First-principles data

rhombohedral HfTa2C2 (R-3m, no. 166), element: Cu by the filling of voids (the only filling that fitted) -> number of Cu atoms inserted per formula unit 1